Ag2HgGeSSe3 in Cm; LMBJ; average electron effective mass: 0.14 m_0
C10H4Cl5NO2S in P-1, -2% strain applied along the [001] axis; HSE06+D3(BJ); average electron effective mass: 4.06 m_0
C18H4F4N4Se4 in P-1; HSE06+D3 (remark: doubtful); average electron effective mass: 3.46 m_0
MgZnMo2O8 in P2, under +2.25% shear between [010] and [001]; mBJ (remark: doubtful: the differences between the cells may be largely numerical noise or rounding); average electron effective mass: 1.92 m_0
2H-YCuO2 in P63/mmc, +2.4% biaxial strain parallel to (10-10); PBEsol; average electron effective mass: 0.71 m_0
Cs2CdSnTeSe3 in P21; PBEsol; average electron effective mass: 0.75 m_0
ZnInGaSe3Te in P1, +1.2% strain applied along the [100] axis; HSE06; average electron effective mass: 0.16 m_0
delafossite LaCuO2, +1.5% biaxial strain parallel to (11-20); vdW-DF; average electron effective mass: 0.79 m_0
SnHg3S4 in P-43m, +1% biaxial strain parallel to (001); r2SCAN+SOC; average electron effective mass: 0.34 m_0
Cs3H2F in Immm; LDA (remark: doubtful); average electron effective mass: 0.84 m_0
Pb2Sn2SSe3 in P4mm; BEEF-vdW; average electron effective mass: 0.85 m_0
CaGe2S3 in I4/mmm, cell parameters taken from CaSn2S3; r²SCAN; average electron effective mass: 0.21 m_0
Sr2CdZnO2S2 in P3m1; rVV10; average electron effective mass: 0.23 m_0
C6H8N10O10 in P-1, +0.5% biaxial strain parallel to (001); rVV10 (remark: doubtful: the cell may not be fully relaxed); average electron effective mass: 3.91 m_0
CsKSn2As2 in P3m1; PBEsol; average electron effective mass: 0.20 m_0
SrSe in Pm-3m, cell parameters taken from BaSe; WC; average electron effective mass: 0.40 m_0
CaSiH6 in R-3; EV93; average electron effective mass: 0.46 m_0
Ba2SrPbTe4 in P2/m; LDA (remark: doubtful); average electron effective mass: 0.24 m_0
AgHBr2 in I4/mcm; PBEsol; average electron effective mass: 0.19 m_0
C16H12N8O2 in P-1; rVV10 (remark: doubtful); average electron effective mass: 3.88 m_0
Zr2N2O in I4/mmm, ε_biax = +3% in the (100) plane, all other strains zero; HSE06 (remark: doubtful); average electron effective mass: 0.39 m_0
Li2MgF4 in Cmmm; AM05; average electron effective mass: 0.65 m_0
SiH3F2NOS in P-1, at 0.5 GPa; r2SCAN+D3(BJ); average electron effective mass: 0.83 m_0
C8H8N2O2 in C2/c, under 1.5 GPa pressure; r2SCAN+D3(BJ); average electron effective mass: 1.74 m_0
Tl2BaPb2Te4 in C2/m; HLE17 (remark: doubtful); average electron effective mass: 0.34 m_0
CH7N7O4 in Pc, under 2 GPa pressure; EV93 (remark: doubtful); average electron effective mass: 5.07 m_0
ZnAc2O4 in I4/mmm, -1% biaxial strain parallel to (001); PBEsol; average electron effective mass: 0.48 m_0
SnS2, freestanding sheet; PBEsol; average electron effective mass: 0.37 m_0
Cs2LiRhF6 in P-3m1, -1% strain applied along the [11-20] axis; EV93 (remark: doubtful); average electron effective mass: 7.46 m_0
NaTaO2 in P63/mmc; HSE06; average electron effective mass: 1.17 m_0
CSe2 in P42/mnm; GLLB-SC; average electron effective mass: 1.40 m_0
CdSe in R-3m; r2SCAN+D3(BJ); average electron effective mass: 0.11 m_0 [observed: CdSe (P63mc): electron mass 0.13 m_e (mean value)]